DFT results

tetragonal yttrium lutetium chromium oxide (Y2LuCrO) (P4/mmm), 15 GPa | TASK | net spin moment: 0.80 Bohr magnetons per atom
Pt3Au2 (P-3m1) | PET-MAD-S 1.6 (machine-learned potential) | VRH shear modulus G: 33.60 GPa | VRH-averaged elastic modulus E: 95.11 GPa | elastic modulus C11: 295.4 GPa | elastic modulus C12: 165.2 GPa | elastic modulus C13: 142.3 GPa | elastic modulus C33: 220.6 GPa
cubic ScTiMn4 intermetallic (F-43m), under biaxial strain of -3% in the (111) plane, other dimensions fixed | DFT (PBEsol) | average distance from each atom to its closest neighbor: 2.452 Å | minimum distance from Ti to its nearest neighbors: 2.717 Å | longest Ti–neighbour distance in the first coordination sphere: 2.913 Å
monoclinic PdPt5 intermetallic (C2/m) | hybrid DFT (HSE06) | enthalpy of formation: -0.02 eV/atom